First-principles data

S (P32), Pt substituting for S (site 1 of 2), 1 in 27 by r²SCAN+D3(BJ) => calculated widest gap near the Fermi level 1.605 eV, calculated gap between filled and empty levels 1.605 eV [measured: undoped S (Fddd): band gap = 2.6 eV (300 K)]
V$_2$S (P4/nmm, #129) by r²SCAN+rVV10 => density of states within about 0.4 eV of the Fermi level 0.664 states/eV per atom